Relaxed structures from a DFT study of a Ga vacancy near the interface of pseudomorphic Al0.5Ga0.5N on GaN(0001)

They can include metastable forms and reference structures, such as a clean host or a free molecule. Learned potentials proposed many of the starting structures, and made any amorphous part.

A periodic cell (Al80Ga239N320, charge +2, net moment 1 μB), relaxed in HSE06:
639
Lattice="12.7344 11.0283 0 -12.7344 11.0283 0 0 0 25.6158" pbc="T T T"
N -6.109 12.864 0.41
N 0.006 1.84 0.72
N -4.774 4.59 0.68
N -1.588 4.594 0.721
N 1.6 4.588 0.666
N 4.803 4.571 0.695
N -6.364 7.342 0.682
N -3.175 7.345 0.726
N 0.005 7.345 0.679
N 3.199 7.336 0.716
N 6.377 7.341 0.679
N -11.133 10.111 0.709
N -7.944 10.08 0.654
N -1.581 10.103 0.694
N 1.604 10.101 0.725
N 4.779 10.099 0.677
N 7.965 10.105 0.722
N 11.145 10.108 0.675
N -9.537 12.872 0.65
N -3.111 12.873 0.718
N 0.03 12.865 0.729
N 3.194 12.859 0.679
N 6.374 12.862 0.723
N 9.551 12.863 0.678
N -4.726 15.638 0.702
N -1.565 15.63 0.728
N 1.603 15.619 0.681
N 4.784 15.619 0.724
N -3.172 18.381 0.721
N 0.007 18.381 0.677
N 3.191 18.374 0.725
N -4.755 10.08 0.762
Ga -7.939 11.919 1.171
Ga 3.163 3.643 1.345
Ga -3.188 3.67 1.336
Ga 0 3.673 1.347
Ga -4.777 6.422 1.339
Ga 1.587 6.424 1.338
Ga -9.544 9.187 1.335
Ga -6.372 9.166 1.345
Ga 0.008 9.178 1.343
Ga 6.368 9.194 1.339
Ga -11.133 11.942 1.332
Ga 4.78 11.942 1.337
Ga 11.14 11.945 1.334
Ga 7.968 11.95 1.349
Ga -6.309 14.686 1.273
Ga 3.192 14.696 1.338
Ga 1.597 17.457 1.338
Ga 4.784 17.456 1.349
Ga 0.004 20.22 1.329
Ga -1.583 6.428 1.351
Ga 4.799 6.449 1.366
Ga -3.154 9.167 1.367
Ga 3.198 9.19 1.353
Ga 9.565 9.203 1.352
Ga -4.659 11.9 1.357
Ga -1.539 11.929 1.365
Ga 1.621 11.943 1.356
Ga -3.124 14.692 1.389
Ga 0.035 14.703 1.362
Ga 6.377 14.703 1.35
Ga -4.765 17.493 1.369
Ga -1.566 17.473 1.359
N -7.909 11.962 3.172
N -6.345 14.684 3.221
N -3.177 3.671 3.294
N 0.013 3.675 3.297
N 3.197 3.675 3.28
N -4.769 6.429 3.296
N -1.58 6.429 3.303
N 1.601 6.425 3.29
N 4.792 6.422 3.298
N -9.536 9.196 3.289
N -6.356 9.183 3.295
N -3.165 9.185 3.313
N 0.012 9.182 3.299
N 3.197 9.18 3.302
N 6.373 9.182 3.294
N 9.56 9.187 3.302
N -11.122 11.948 3.285
N -4.751 11.947 3.284
N -1.571 11.939 3.313
N 1.607 11.941 3.307
N 4.783 11.939 3.295
N 7.969 11.943 3.302
N 11.152 11.944 3.292
N -3.165 14.702 3.317
N 0.014 14.702 3.31
N 3.191 14.698 3.296
N 6.377 14.701 3.303
N -4.768 17.458 3.304
N -1.58 17.462 3.306
N 1.599 17.46 3.296
N 4.785 17.459 3.303
N 0.007 20.218 3.288
Ga 0.014 1.834 3.926
Ga -4.767 4.591 3.938
Ga -1.586 4.589 3.934
Ga 1.6 4.591 3.936
Ga 4.795 4.579 3.913
Ga -6.359 7.345 3.939
Ga -3.176 7.342 3.94
Ga 0.009 7.346 3.94
Ga 3.189 7.344 3.938
Ga 6.377 7.354 3.948
Ga -11.132 10.108 3.923
Ga -7.942 10.122 3.896
Ga -4.764 10.097 3.933
Ga 1.603 10.102 3.94
Ga 4.785 10.107 3.941
Ga 7.967 10.107 3.937
Ga 11.154 10.11 3.936
Ga -9.516 12.853 3.892
Ga -6.35 12.857 3.909
Ga 0.02 12.863 3.949
Ga 3.197 12.864 3.941
Ga 6.375 12.863 3.935
Ga 9.561 12.864 3.936
Ga -4.765 15.616 3.929
Ga 1.608 15.625 3.942
Ga 4.783 15.62 3.935
Ga -3.169 18.382 3.946
Ga 0.015 18.385 3.939
Ga 3.195 18.383 3.929
Ga -1.574 10.1 3.951
Ga -3.158 12.86 3.951
Ga -1.569 15.628 3.953
N 0.011 1.835 5.882
N -4.769 4.593 5.892
N -1.584 4.591 5.889
N 1.604 4.59 5.887
N 4.792 4.586 5.867
N -3.177 7.349 5.894
N 0.01 7.347 5.894
N 3.193 7.344 5.889
N 6.374 7.348 5.894
N -6.36 7.352 5.892
N -11.135 10.109 5.879
N -7.949 10.12 5.86
N -4.767 10.11 5.885
N -1.582 10.105 5.901
N 1.601 10.104 5.894
N 4.783 10.104 5.894
N 7.964 10.105 5.891
N 11.149 10.107 5.89
N -9.53 12.86 5.854
N -6.357 12.865 5.862
N -3.174 12.863 5.896
N 0.01 12.864 5.901
N 3.192 12.863 5.895
N 6.373 12.863 5.891
N 9.559 12.863 5.891
N -4.772 15.617 5.879
N -1.583 15.623 5.901
N 1.6 15.623 5.896
N 4.782 15.621 5.891
N -3.177 18.376 5.896
N 0.007 18.38 5.892
N 3.191 18.383 5.886
Ga -3.177 3.674 6.527
Ga 0.007 3.672 6.524
Ga 3.197 3.667 6.511
Ga -4.77 6.431 6.529
Ga -1.585 6.428 6.529
Ga 1.6 6.427 6.529
Ga 4.783 6.424 6.526
Ga -9.54 9.194 6.512
Ga -6.363 9.193 6.516
Ga -3.177 9.186 6.53
Ga 0.01 9.185 6.534
Ga 3.192 9.185 6.531
Ga 6.374 9.188 6.532
Ga 9.557 9.19 6.53
Ga -11.128 11.947 6.511
Ga -7.947 11.946 6.517
Ga -4.769 11.944 6.526
Ga -1.581 11.943 6.536
Ga 1.602 11.943 6.534
Ga 4.783 11.945 6.53
Ga 7.965 11.945 6.527
Ga 11.152 11.946 6.523
Ga -6.359 14.697 6.525
Ga -3.176 14.703 6.53
Ga 0.011 14.703 6.537
Ga 3.192 14.703 6.53
Ga 6.373 14.702 6.528
Ga -4.769 17.456 6.529
Ga -1.583 17.462 6.535
Ga 1.601 17.463 6.527
Ga 4.781 17.46 6.526
Ga 0.009 20.22 6.524
N -3.18 3.675 8.482
N 0.005 3.675 8.481
N 3.192 3.673 8.47
N -4.772 6.433 8.483
N -1.588 6.432 8.486
N 1.597 6.43 8.483
N 4.779 6.426 8.483
N -9.544 9.193 8.473
N -6.365 9.193 8.474
N -3.182 9.19 8.487
N 0.004 9.188 8.487
N 3.187 9.185 8.488
N 6.371 9.186 8.486
N 9.554 9.188 8.487
N -11.134 11.949 8.472
N -7.952 11.949 8.472
N -4.774 11.948 8.483
N -1.589 11.947 8.489
N 1.595 11.944 8.49
N 4.779 11.944 8.485
N 7.962 11.945 8.485
N 11.148 11.946 8.479
N -6.363 14.701 8.481
N -3.182 14.704 8.485
N 0.003 14.703 8.492
N 3.187 14.703 8.485
N 6.37 14.703 8.485
N -4.772 17.456 8.484
N -1.589 17.46 8.491
N 1.596 17.462 8.482
N 4.778 17.461 8.483
N 0.005 20.219 8.479
Ga 0.005 1.835 9.113
Ga -4.772 4.595 9.117
Ga -1.59 4.593 9.118
Ga 1.599 4.591 9.113
Ga 4.778 4.59 9.12
Ga 0.004 7.35 9.119
Ga 3.187 7.347 9.122
Ga 6.371 7.348 9.121
Ga -6.364 7.354 9.113
Ga -3.183 7.35 9.121
Ga -11.137 10.11 9.111
Ga -7.954 10.111 9.113
Ga -4.775 10.108 9.119
Ga -1.588 10.108 9.121
Ga 1.594 10.106 9.124
Ga 4.779 10.108 9.12
Ga 7.961 10.107 9.121
Ga 11.148 10.109 9.115
Ga -9.544 12.866 9.113
Ga -6.365 12.864 9.123
Ga -3.181 12.866 9.122
Ga 0.003 12.864 9.125
Ga 3.188 12.866 9.12
Ga 6.369 12.865 9.12
Ga 9.556 12.866 9.115
Ga -4.772 15.621 9.123
Ga -1.59 15.621 9.125
Ga 1.597 15.625 9.12
Ga 4.778 15.623 9.12
Ga -3.183 18.378 9.123
Ga 0.006 18.382 9.117
Ga 3.187 18.382 9.115
N -0.002 1.836 11.073
N -4.774 4.597 11.073
N -1.595 4.594 11.078
N 1.596 4.595 11.072
N 4.774 4.591 11.082
N 3.183 7.348 11.082
N 6.369 7.35 11.08
N -6.366 7.356 11.07
N -3.187 7.352 11.08
N 0.001 7.353 11.076
N -11.145 10.109 11.072
N -7.957 10.114 11.071
N -4.779 10.111 11.08
N -1.591 10.111 11.077
N 1.588 10.107 11.083
N 4.777 10.109 11.076
N 7.955 10.107 11.08
N 11.144 10.11 11.071
N -9.547 12.868 11.072
N -6.37 12.866 11.083
N -3.185 12.868 11.081
N -0.004 12.864 11.084
N 3.185 12.867 11.076
N 6.364 12.865 11.079
N 9.552 12.867 11.071
N -4.776 15.622 11.081
N -1.598 15.62 11.085
N 1.593 15.625 11.076
N 4.772 15.623 11.079
N -3.189 18.377 11.084
N 0.001 18.382 11.073
N 3.181 18.381 11.075
Ga -3.188 3.675 11.714
Ga 0 3.676 11.7
Ga 3.181 3.675 11.718
Ga -4.78 6.433 11.715
Ga -1.593 6.434 11.706
Ga 1.587 6.431 11.714
Ga 4.776 6.431 11.711
Ga -9.55 9.192 11.7
Ga -6.371 9.189 11.714
Ga -3.184 9.192 11.707
Ga -0.005 9.189 11.719
Ga 3.184 9.191 11.706
Ga 6.364 9.189 11.716
Ga 9.552 9.192 11.704
Ga -11.142 11.948 11.699
Ga -7.961 11.946 11.719
Ga -4.776 11.948 11.713
Ga -1.595 11.945 11.72
Ga 1.593 11.948 11.708
Ga 4.772 11.946 11.717
Ga 7.96 11.949 11.704
Ga 11.139 11.946 11.711
Ga -6.367 14.704 11.715
Ga -3.189 14.703 11.726
Ga 0.001 14.705 11.708
Ga 3.181 14.704 11.716
Ga 6.368 14.706 11.704
Ga -4.779 17.457 11.724
Ga -1.59 17.463 11.706
Ga 1.59 17.461 11.714
Ga 4.777 17.464 11.703
Ga -0.002 20.218 11.712
N -3.219 3.661 13.682
N 0.025 3.696 13.656
N 3.152 3.662 13.693
N -4.81 6.419 13.684
N 1.554 6.419 13.684
N 4.801 6.447 13.673
N -1.568 6.454 13.661
N -9.524 9.209 13.656
N -6.401 9.174 13.683
N -3.159 9.211 13.664
N -0.037 9.176 13.689
N 3.209 9.21 13.663
N 6.332 9.173 13.686
N 9.577 9.209 13.66
N -7.99 11.933 13.692
N -1.628 11.931 13.69
N 4.741 11.931 13.685
N 11.107 11.931 13.68
N -11.117 11.966 13.655
N -4.753 11.968 13.673
N 1.617 11.967 13.664
N 7.985 11.966 13.659
N -6.341 14.723 13.678
N -3.222 14.689 13.7
N 0.026 14.722 13.665
N 3.15 14.688 13.684
N 6.394 14.724 13.659
N -4.81 17.439 13.699
N 1.558 17.445 13.683
N -1.565 17.479 13.662
N 4.803 17.481 13.659
N -0.034 20.202 13.68
Ga -0.005 1.841 14.27
Al -4.782 4.597 14.262
Ga -1.597 4.599 14.274
Al 1.58 4.598 14.258
Ga 4.776 4.595 14.291
Al -6.373 7.353 14.265
Ga -3.188 7.357 14.28
Al -0.01 7.355 14.264
Ga 3.176 7.357 14.274
Al 6.362 7.355 14.264
Ga -11.145 10.111 14.271
Al -7.964 10.105 14.261
Ga -4.779 10.109 14.279
Al -1.601 10.111 14.27
Ga 1.587 10.113 14.278
Al 4.769 10.111 14.263
Ga 7.957 10.114 14.274
Al 11.138 10.111 14.259
Al -9.56 12.865 14.258
Ga -6.37 12.872 14.293
Al -3.189 12.865 14.269
Ga -0.003 12.868 14.28
Al 3.178 12.868 14.264
Ga 6.365 12.87 14.275
Al 9.544 12.868 14.26
Al -4.784 15.621 14.286
Ga -1.591 15.627 14.278
Al 1.588 15.624 14.263
Ga 4.774 15.627 14.275
Ga -3.182 18.385 14.274
Al -0.003 18.382 14.261
Ga 3.183 18.382 14.273
N 0.018 1.859 16.23
N -4.816 4.582 16.16
N -1.576 4.619 16.234
N 1.544 4.583 16.157
N -6.406 7.339 16.164
N -0.044 7.339 16.164
N 6.328 7.34 16.164
N -3.165 7.377 16.242
N 3.2 7.374 16.236
N -11.122 10.126 16.23
N -7.998 10.086 16.159
N -4.756 10.128 16.24
N -1.637 10.095 16.173
N 1.609 10.13 16.24
N 4.735 10.094 16.163
N 7.981 10.129 16.236
N 11.104 10.093 16.158
N -9.598 12.847 16.156
N -3.223 12.847 16.17
N 3.143 12.85 16.163
N 0.018 12.883 16.244
N 6.388 12.886 16.235
N 9.51 12.851 16.158
N -4.823 15.6 16.206
N -1.569 15.642 16.242
N 1.554 15.605 16.161
N 4.798 15.643 16.235
N -3.159 18.4 16.238
N -0.038 18.363 16.16
N 3.206 18.397 16.233
N 4.801 4.61 16.275
N -6.348 12.892 16.274
Ga -3.204 3.675 16.799
Al -0.014 3.682 16.791
Ga 3.146 3.666 16.782
Ga -4.793 6.431 16.805
Al -1.6 6.442 16.799
Ga 1.568 6.435 16.797
Al 4.769 6.454 16.786
Al -9.557 9.19 16.793
Ga -6.381 9.186 16.81
Al -3.192 9.197 16.811
Ga -0.02 9.19 16.805
Al 3.178 9.201 16.795
Ga 6.351 9.196 16.799
Al 9.551 9.2 16.794
Al -11.155 11.948 16.79
Ga -7.992 11.931 16.787
Al -4.771 11.944 16.798
Ga -1.608 11.943 16.815
Ga 4.759 11.948 16.8
Ga 11.123 11.945 16.797
Al 1.589 11.954 16.799
Al 7.956 11.956 16.795
Al -6.373 14.706 16.846
Ga -3.184 14.692 16.802
Al 0.004 14.708 16.798
Ga 3.171 14.702 16.8
Al 6.365 14.711 16.796
Ga -4.788 17.473 16.793
Al -1.589 17.468 16.796
Ga 1.578 17.457 16.799
Al 4.774 17.467 16.797
Ga -0.016 20.215 16.798
N 0.009 3.7 18.688
N 3.111 3.657 18.748
N -1.575 6.462 18.698
N 4.792 6.481 18.687
N -9.533 9.205 18.688
N -3.17 9.222 18.716
N 3.204 9.221 18.695
N 9.576 9.216 18.693
N -8.025 11.913 18.747
N -11.129 11.966 18.684
N -4.743 11.96 18.699
N 1.614 11.972 18.698
N 7.982 11.97 18.692
N 0.032 14.724 18.697
N 6.393 14.728 18.692
N -1.565 17.483 18.696
N 4.803 17.486 18.693
N -3.23 3.662 18.761
N -4.817 6.421 18.768
N 1.544 6.424 18.763
N -6.402 9.182 18.777
N -0.048 9.181 18.77
N 6.326 9.177 18.764
N -1.642 11.936 18.786
N 4.735 11.933 18.763
N 11.096 11.932 18.758
N -6.351 14.724 18.842
N -3.205 14.679 18.775
N 3.148 14.688 18.762
N 1.552 17.442 18.76
N -4.81 17.462 18.761
N -0.043 20.201 18.759
Ga -0.011 1.845 19.323
Al -4.793 4.597 19.33
Ga -1.607 4.607 19.327
Al 1.545 4.6 19.32
Ga 4.68 4.65 19.259
Al -6.382 7.353 19.335
Ga -3.192 7.364 19.341
Al -0.026 7.358 19.33
Ga 3.163 7.38 19.325
Al 6.355 7.364 19.325
Ga -11.147 10.113 19.327
Al -7.988 10.09 19.336
Al -1.612 10.11 19.344
Ga 1.584 10.123 19.33
Al 4.76 10.115 19.327
Ga 7.959 10.123 19.326
Al 11.131 10.113 19.326
Ga -6.387 12.764 19.291
Al -9.586 12.855 19.322
Ga 0 12.873 19.334
Al 3.171 12.868 19.329
Ga 6.366 12.877 19.328
Al 9.533 12.868 19.326
Ga -1.568 15.634 19.328
Al 1.587 15.622 19.328
Ga 4.778 15.632 19.329
Al -4.721 15.661 19.288
Ga -3.169 18.403 19.327
Al -0.007 18.382 19.327
Ga 3.183 18.383 19.328
Ga -4.778 10.118 19.372
Al -3.206 12.857 19.361
N -4.822 4.584 21.224
N 1.529 4.585 21.215
N -6.411 7.343 21.229
N -0.053 7.343 21.226
N 6.324 7.326 21.227
N -8.011 10.084 21.215
N -1.648 10.099 21.241
N 4.732 10.088 21.224
N 11.097 10.09 21.22
N 3.139 12.846 21.224
N -9.617 12.857 21.204
N 9.501 12.85 21.22
Al -6.399 14.701 21.207
N -4.798 15.613 21.216
N 1.554 15.601 21.221
N -0.04 18.361 21.221
N 0.007 1.863 21.284
N -1.585 4.628 21.291
N 4.763 4.627 21.27
N -3.175 7.399 21.308
N 3.201 7.373 21.294
N -11.125 10.13 21.288
N 1.608 10.129 21.296
N 7.979 10.126 21.292
N -3.269 12.848 21.282
N -6.385 12.874 21.282
N 0.013 12.883 21.301
N 6.388 12.886 21.291
N -1.562 15.643 21.296
N 4.8 15.643 21.291
N -3.162 18.396 21.298
N 3.204 18.393 21.288
N -4.774 10.192 21.365
Ga 3.129 3.657 21.823
Al 4.765 6.446 21.837
Ga -4.791 17.467 21.846
Ga -3.211 3.675 21.858
Al -0.028 3.683 21.85
Ga -4.8 6.434 21.866
Ga 1.558 6.435 21.851
Al -1.61 6.451 21.863
Al -9.56 9.189 21.863
Ga -6.406 9.193 21.873
Al -3.207 9.222 21.889
Ga -0.026 9.192 21.864
Al 3.177 9.203 21.854
Ga 6.349 9.193 21.857
Al 9.549 9.201 21.855
Ga -8.027 11.928 21.936
Ga -1.615 11.943 21.872
Ga 4.759 11.946 21.858
Ga 11.115 11.946 21.855
Al -11.163 11.953 21.859
Al 1.589 11.952 21.861
Al 7.953 11.955 21.859
Ga -3.176 14.702 21.853
Al 0.013 14.706 21.859
Ga 3.174 14.7 21.859
Al 6.365 14.711 21.861
Al -1.583 17.471 21.857
Ga 1.58 17.454 21.859
Al 4.772 17.466 21.862
Ga -0.017 20.217 21.857
Al -4.854 12.017 21.95
N -0.008 3.7 23.747
N 4.808 6.439 23.746
N -3.234 3.657 23.818
N 3.09 3.653 23.788
N -4.818 6.419 23.825
N 1.543 6.417 23.817
N -1.578 6.472 23.76
N 6.33 9.148 23.819
N -9.55 9.162 23.753
N -6.419 9.168 23.828
N -0.05 9.179 23.826
N 3.213 9.216 23.753
N 9.576 9.21 23.753
N -3.193 9.265 23.786
N -8.168 11.833 23.791
N -1.641 11.935 23.834
N 4.741 11.919 23.818
N 11.081 11.926 23.815
N -11.173 11.977 23.751
N 1.625 11.964 23.758
N 7.982 11.962 23.756
N -3.153 14.693 23.818
N 0.058 14.714 23.756
N 3.157 14.677 23.819
N 6.4 14.722 23.757
N -4.816 17.404 23.817
N 1.548 17.425 23.819
N -1.554 17.485 23.758
N 4.806 17.474 23.758
N -0.046 20.198 23.816
N -4.872 12.129 24.005
Ga -0.031 1.839 24.383
Al -4.788 4.595 24.398
Ga -1.62 4.609 24.385
Al 1.508 4.594 24.388
Al -6.384 7.346 24.399
Al 6.367 7.343 24.408
Ga -3.201 7.373 24.393
Al -0.026 7.359 24.398
Ga 3.142 7.397 24.388
Ga -11.139 10.115 24.367
Al -8.005 10.111 24.359
Al -1.61 10.113 24.415
Ga 1.585 10.118 24.392
Al 4.774 10.107 24.396
Ga 7.957 10.116 24.389
Al 11.137 10.114 24.392
Al -9.572 12.818 24.36
Ga 0.019 12.865 24.397
Al 3.185 12.86 24.397
Ga 6.368 12.87 24.388
Al 9.532 12.865 24.395
Ga -1.5 15.647 24.399
Al 1.609 15.616 24.399
Ga 4.784 15.623 24.388
Ga -3.145 18.416 24.393
Al 0.01 18.387 24.395
Ga 3.18 18.366 24.387
Ga 4.436 4.747 24.479
Ga -4.842 10.113 24.453
Al -3.129 12.905 24.463
Al -4.475 15.73 24.518
N -5.729 13.094 24.676
